DFT results

## GeSiO4 in Pmn21, (100) surface, 7.0 Å film
GGA-PBE results
E_vac − E_VBM: 6.73 eV